Calculated properties

kesterite CZTS, -0.8% biaxial strain in the (001) plane by PBEsol → (001) out-of-plane strain 1.034 %
PdSi₄Ti₂Zr in Pm, No. 6, +1.5% biaxial strain in the (010) plane by PET-OMat-S (machine-learned potential) → volume 15.9 Å³ per atom
MoC (molybdenum monocarbide) in P6₃/mmc, No. 194 by r2SCAN → volume 11.9 Å³ per atom
PtS₂Se₂Ta in C2/m, No. 12 by rev-vdW-DF2 → calculated band gap Eg 0.00 eV
SnHf3O8 in P3m1, -2% biaxial strain in the (10-10) plane by PBEsol → lattice constant c 10.09 Å, density ρ 3.711 g/cm³, average nearest-neighbor distance 1.921 Å, shortest Hf–neighbor distance in the first coordination shell 1.910 Å, maximum first-shell Hf–neighbour separation r_max 1.937 Å, (101̄0) out-of-plane strain 2.835 %
O₆PbSnSr₂ in C2/m, No. 12, +3% biaxial strain in the (001) plane by CHGNet 0.3.0+D3(BJ) (machine-learned potential) → strain-induced change in total energy 11.73 meV per atom, mean in-plane stress σ∥ (positive = tensile) 4.260 GPa
LaRh3Ga2 in P6/mmm, +2% biaxial strain in the (0001) plane by PBEsol (remark: doubtful: the k-mesh, or the interpolation on it, may be too coarse) → DOS within ~0.2 eV of EF 0.547 states/eV per atom
Ga₃O₆Sc in Cm, No. 8, +1.6% biaxial strain in the (001) plane by PET-OMat-S (machine-learned potential) → strain-induced change in total energy -4.968 meV per atom, mean in-plane stress σ∥ (positive = tensile) -1.774 GPa
zinc-blende GaP in F-43m by GFN1-xTB (tight binding) → Voigt–Reuss–Hill shear modulus 39.62 GPa, isotropic Young's modulus in the Voigt–Reuss–Hill (VRH) scheme 99.69 GPa, elastic stiffness constant C11 105.7 GPa, elastic stiffness constant C12 50.20 GPa, elastic stiffness constant C44 50.31 GPa, νH 0.258; vs observed: shear modulus = 56.5 GPa, Young's modulus = 140 GPa, C11 = 142 GPa (cubic, single crystal, 298 K), C12 = 62.4 GPa, C44 = 70.5 GPa (single crystal, 298 K), Poisson's ratio = 0.305 (298 K)
TaReSe3Te in P3m1, at 1.5 GPa by SCAN → net magnetization 0.18 μB/atom
Ba2ZrSnO6 in P4/mmm, -3% uniaxial strain along [001] by rigid-ion Morse (force field) → volume 14.2 Å³ per atom
BiInNi₂ in Pmn2₁, No. 31, +1.5% biaxial strain in the (010) plane by PBE → maximum first-shell In–neighbour separation r_max 2.852 Å, (010) out-of-plane strain -2.287 %